Calculated properties

compound & case & functional & remark & Φ$_{n}$ (P pointing away from the interface) [eV] & electron barrier height for polarization directed toward the interface [eV] & Schottky barrier for holes Φ$_{Bp}$ (P away from the contact) [eV] & hole Schottky barrier height with polarization pointing toward the interface [eV] \\
\hline
a shorted capacitor of polar (Pca21) Hf0.5Zr0.5O2 (001) between Mo(110) electrodes & 8 cation planes thick, ordered alloy, bcc Mo strained to fit the film, abrupt single-domain model, polarization counted from cubic fluorite, with Nb in place of all the outermost cations and 1/2 O added for each outermost cation at its top interface, polarized toward the top interface & r2SCAN+rVV10 & the same calculation in HSE06 missed its lab check & 1.67 & 1.64 & 2.93 & 2.96 \\